At the DFT (r2SCAN) level, the (100) face of barium cobalt gold phosphide (BaCoAuP) (space group P4/nmm) (5.7 Å slab) shows an electronic density of states near the Fermi level (within about 0.2 eV) of 0.470 states/eV per atom, an electron spin polarization in an energy window around E<sub>F</sub> of -24.44 % and a maximum site-projected spin moment of 0.168 Bohr magnetons.
According to mBEEF, the (010) face of Ca-La-Ir compound Ca<sub>2</sub>LaIr (space group Pnma) (9.6 Å slab) has an electronic density of states near the Fermi level (within about 0.2 eV) of 0.898 states/eV per atom.
At the DFT (LDA) level, an isolated sheet of tungsten vanadium selenide (WV<sub>3</sub>Se<sub>8</sub>) (space group Cm) (1L nanosheet) shows an electronic density of states near the Fermi level (within about 0.2 eV) of 0.681 states/eV per atom, an electron spin polarization in an energy window around E<sub>F</sub> of 3.05 % and a maximum site-projected spin moment of 0.508 Bohr magnetons.
According to r2SCAN+SOC, the (100) face of hafnium zirconium carbide (Hf<sub>2</sub>ZrC<sub>3</sub>) (space group I4/mmm) (9.8 Å slab) has an electronic density of states near the Fermi level (within about 0.2 eV) of 0.253 states/eV per atom.
According to DFT (LDA), the (010) surface of Rh5Sn (space group Cmmm) (17.4 Å film) has an electronic density of states near the Fermi level (within about 0.2 eV) of 1.287 states/eV per atom.
At the r2SCAN+SOC level, the (10-10) face of Mg-Rh-Bi compound Mg<sub>6</sub>RhBi<sub>2</sub> (space group P-62m) (7.0 Å slab) shows an electronic density of states near the Fermi level (within about 0.2 eV) of 0.272 states/eV per atom.
At the vdW-DF3-opt2 level, the (100) face of calcium nickel ruthenium germanide (CaNiRuGe<sub>2</sub>) (space group I-4m2) (4.0 Å slab) shows an electronic density of states near the Fermi level (within about 0.2 eV) of 0.637 states/eV per atom.
At the DFT (r2SCAN) level, the (100) face of Ba-Pt-Ni-Al compound BaPtNiAl<sub>5</sub> (space group Imm2) (6.2 Å slab) shows an electronic density of states near the Fermi level (within about 0.2 eV) of 0.561 states/eV per atom.
According to optPBE-vdW, the (110) surface of CaScSe2 (space group P4/mmm) (11.2 Å film) (remark: doubtful) has an electronic density of states near the Fermi level (within about 0.2 eV) of 0.484 states/eV per atom.
According to DFT (r2SCAN), the (110) face of Zr-Ru-Rh-Ga compound ZrRuRhGa (space group F-43m) (4.4 Å slab) has an electronic density of states near the Fermi level (within about 0.2 eV) of 0.601 states/eV per atom.
At the r2SCAN+rVV10 level, an isolated sheet of Sn<sub>2</sub>Te<sub>2</sub>Se (space group R-3m) (1L nanosheet) (remark: doubtful: the k-mesh, or the interpolation on it, may be too coarse) shows an electronic density of states near the Fermi level (within about 0.2 eV) of 0.419 states/eV per atom.
According to MS-PBEl, the (110) surface of CaPdBi (space group F-43m) (11.8 Å film) has an electronic density of states near the Fermi level (within about 0.2 eV) of 0.583 states/eV per atom.
According to DFT (LDA), the (11-20) face of Ag-Ga-Al compound Ag<sub>2</sub>GaAl<sub>4</sub> (space group R-3m) (6.0 Å slab) has an electronic density of states near the Fermi level (within about 0.2 eV) of 0.311 states/eV per atom.
According to r2SCAN+D3(BJ)-ATM, the (10-10) face of Y-Cu-In compound YCuIn (space group P-62m) (19.3 Å slab) (remark: doubtful) has an electronic density of states near the Fermi level (within about 0.2 eV) of 0.577 states/eV per atom.
According to DFT-PBEsol, the (100) face of Ta-Pt compound Ta<sub>5</sub>Pt (space group C2/m) (19.3 Å slab) has an electronic density of states near the Fermi level (within about 0.2 eV) of 0.919 states/eV per atom.
At the DFT (r2SCAN) level, an isolated sheet of Pt<sub>4</sub>S<sub>2</sub>Se<sub>3</sub>Te<sub>3</sub> (space group Cm) (2-layer stack) shows an electronic density of states near the Fermi level (within about 0.2 eV) of 0.234 states/eV per atom.